According to r²SCAN, a Ga atom (bonded to 4 O; to 5 O without the defect; 2.35 Å from the defect) at an O vacancy (charge 0; the missing O was bonded to 1 In, 2 Ga and 1 Zn; nearest metals Ga at 1.5 Å, Zn at 1.7 Å, Ga at 2.4 Å, In at 2.5 Å and In at 3.5 Å) in a-InGaZnO₄ (cooling rate 270 K/ps) (remark: such values missed their lab check; a learned potential made the glass) has a gallium-71 quadrupolar coupling C_Q of 13.5 MHz and a quadrupole asymmetry parameter η of 0.69.